First-principles data

orthorhombic GeMg₂SiSr₂ (Pmc2₁) was studied in MACE-MPA-0 (machine-learned potential) (remark: without LO-TO splitting), where its maximum zone-center phonon frequency (no LO-TO splitting) equals 247 1/cm.

monoclinic Nb₅Pt (C2/m) was studied in r2SCAN, where its density of states N(E) averaged over approximately E_F ± 0.2 eV equals 0.755 states/eV per atom.

Within PET-OMat-S (machine-learned potential), tetragonal Co₅MnP (P4/mmm) is found to have an enthalpy of formation of -0.14 eV atom⁻¹.

Within PET-OMat-S+D3(BJ) (machine-learned potential), tetragonal F₄Pb (I4/mmm) ((001) biaxial strain, ε = +0.5%) is found to have a strain-induced change in total energy of 0.492 meV atom⁻¹ and a half-trace of the in-plane stress tensor (compression negative) of 1.012 GPa.

Within PBEsol, cubic LiPtTiTl (F4̄3m) is found to have an elastic stiffness coefficient c44 of 77.68 GPa, a VRH Poisson's ratio of 0.338, a polycrystalline P-wave velocity of 4.070 km/s, a polycrystalline transverse sound velocity of 2.015 km/s and a Θ_D (elastic) of 267.2 K.

orthorhombic B₄HfTa (Pmmm) was studied in mBEEF, where its cell volume per atom equals 9.3 Å³/atom.

rhombohedral MgSi₂ (R3̄m) was studied in HSE06, where its cell volume per atom equals 19.2 Å³/atom.

In2Ga2P2SbAs (P2) was studied in HSE06, where its cell volume per atom equals 25.7 Å³/atom.

Within r2SCAN, tetragonal Be₂GeP₄Sn (I4̄) ((001) biaxial strain, ε = -1%) is found to have a lowest optical phonon frequency at Γ (imaginary shown as negative) of 121.0 1/cm.

tetragonal CNTi₂ (I4₁/amd) was studied in HSE06, where its cell volume per atom equals 9.6 Å³/atom.

Within OFR2, hexagonal Sb₂Te (P3̄m1) ((101̄0) biaxial strain, ε = +1.5%) is found to have a density of states N(E) averaged over approximately E_F ± 0.2 eV of 0.070 states/eV per atom.

monoclinic MnNb₂O₆ (C2/m) was studied in PBEsol+DMFT, where its largest persistent d-electron local moment in the paramagnet equals 4.832 μ_B and its maximum instantaneous local moment of a d shell equals 4.850 μ_B.

Within r2SCAN, hexagonal ordered KSe₀.₅S₀.₅ (P6₃mc) ((0001) biaxial strain, ε = +3%) is found to have a strain along the (0001) plane normal of -2.326 %.

Within PBEsol, rhombohedral Pt₃Si₂ (R3̄m) (using the Co₃Si₂ cell parameters) is found to have a density of states N(E) averaged over approximately E_F ± 0.2 eV of 0.337 states/eV per atom.

Within r2SCAN, orthorhombic BrF₃Sn₂ (Cmcm) (using the Sn₂F₃I cell parameters) is found to have a ⟨d_NN⟩ of 2.353 Å and a mean Br-site bond distance (CN = 15) of 3.727 Å.

Co3PtN (Pm-3m) (+2% biaxial strain in the (001) plane, other dimensions held) was studied in vdW-DF-cx, where its density of states N(E) averaged over approximately E_F ± 0.2 eV equals 1.125 states/eV per atom, its spin polarization near E_F equals -70.49 % and its largest local spin magnetic moment μ_spin equals 1.558 μ_B.